First-principles data

1. Ba₈Bi₁₅VO₄₈ (P312, #149): hybrid DFT (HSE06) calculated band gap 2.59 eV